Calculated properties

PbH₄ [C2/c, No. 15], at 2 gigapascals by r²SCAN+rVV10 => calculated band gap 3.68 eV
Ag₄Ge₂S₄TeSe [Cm, No. 8], under biaxial strain of +2% in the (001) plane by CAM-B3LYP => calculated band gap 4.12 eV
MgZr4Co5 [P4/mmm], on the lattice of MgTi4Co5 by PBEsol+DMFT => calculated band gap 0.00 eV
gamma-MnS by r2SCAN (remark: not the ground state) => calculated band gap 0.98 eV
InNi₂ [Fd3̄m, No. 227] by M06-SX => calculated band gap 0.00 eV
CsRbOsCl4Br2 [I-4m2] by PBEsol => calculated band gap 0.00 eV
Ti₂ZrGeO₈ [Cm, No. 8], at 2.5 gigapascals by LDA => calculated band gap 2.53 eV
Cd4OS3 [Pmn21], -3% uniaxial strain along [100] by LC-ωPBE => calculated band gap 6.63 eV